DFT results

GaIr<sub>3</sub>Y<sub>2</sub>Si<sub>4</sub> (P-4m2), neutral Ga antisite on the Ir site (5-fold site), 30-atom cell, from the pure elements | hybrid DFT (HSE06) (remark: doubtful: it includes the strain energy of another functional's geometry) | formation energy: 1.7 eV
MgZn2-type Na<sub>2</sub>K, neutral Na antisite on the K site, 36-atom cell, K-rich | BLYP | formation energy: 0.3 eV